First-principles data

With r2SCAN+U, we obtain for CrFe6Li9O32P8 [Pm, no. 6] a crystal density of 3.51 g/cm3 and an energy relative to the most stable decomposition products of 5 meV/atom.
With DFT-r2SCAN, we obtain for MnIr3Ga2 [P-3m1] a crystal density of 15.39 g/cm3, an energy relative to the most stable decomposition products of -12 meV/atom, a cohesive energy of 5.55 eV/atom and a density of states at the Fermi level of 0.24 per eV per atom.
Calculations on Hg3Ge4 [P-3m1] with r2SCAN+rVV10 yield a crystal density of 8.60 g/cm3, a cohesive energy of 2.58 eV/atom and a density of states at the Fermi level of 0.188 per eV per atom.
With r2SCAN+U, we obtain for FeO3V [R3c, no. 161] a crystal density of 5.06 g/cm3 and an energy relative to the most stable decomposition products of 16 meV/atom.